corundum (Al2O3), Ge–Si defect pair (Ge_Al–Si_Al), charge +1, spin 1/2, about C1 symmetry, nucleus: O with 3 Al at 1.85 to 2.00 Å and 1 Ge at 1.87 Å, 1.87 Å from the atom with the most spin / r²SCAN on HSE06 geometries (remark: this charge is never the stable one; in a test radical the isotropic part was over 25% off the all-electron value) / ¹⁷O A_iso: -96.7 MHz / ¹⁷O dipolar hyperfine coupling T (A∥ = a_iso + 2T): -14.3 MHz
HfO2 (space group Pca2_1), F–N defect pair (F_O–N_O), charge +1, spin 1/2, on the O site with 3 Hf at a mean 2.10 Å and the O site with 3 Hf at a mean 2.10 Å, about C1 symmetry, nucleus: O with 3 Hf at 2.03 to 2.17 Å, 2.63 Å from the atom with the most spin / DFT-HSE06 (remark: the electron may be partly the host's own) / ¹⁷O A_iso: -16.5 MHz / ¹⁷O dipolar hyperfine coupling T (A∥ = a_iso + 2T): -7.85 MHz / ¹⁷O quadrupolar coupling constant CQ: 1.86 MHz / EFG asymmetry parameter η: 0.26 / N↑ − N↓ in the atom's Voronoi cell: 0.045 electrons / s-orbital spin population in the atom's PAW sphere: 0.002 electrons
alpha-quartz SiO2 (space group P3221), Ga on Si's site next to interstitial Cu, charge +1, spin 1/2, about C1 symmetry, nucleus: O with 1 Si at 1.64 Å, 1 Cu at 1.85 Å and 1 Ga at 1.91 Å, 1.85 Å from the atom with the most spin / DFT-HSE06 / ¹⁷O A_iso: -33.2 MHz / ¹⁷O dipolar hyperfine coupling T (A∥ = a_iso + 2T): -13.8 MHz / ¹⁷O quadrupolar coupling constant CQ: 5.04 MHz / EFG asymmetry parameter η: 0.30 / N↑ − N↓ in the atom's Voronoi cell: 0.074 electrons / s-orbital spin population in the atom's PAW sphere: 0.004 electrons
ordered Hf0.5Zr0.5O2 (space group Pc), Al–F defect pair (Al_Hf–F_O), polar orthorhombic phase, Hf and Zr in alternate (001) planes, charge -1, spin 1/2, on the O site with 2 Hf and 1 Zr at a mean 2.11 Å, about C1 symmetry, nucleus: O with 2 Hf at 2.03 to 2.16 Å and 1 Zr at 2.12 Å, 3.51 Å from the atom with the most spin / PBEsol on HSE06 geometries / ¹⁷O A_iso: -17.7 MHz / ¹⁷O dipolar hyperfine coupling T (A∥ = a_iso + 2T): -2.68 MHz / ¹⁷O quadrupolar coupling constant CQ: 1.40 MHz / N↑ − N↓ in the atom's Voronoi cell: 0.048 electrons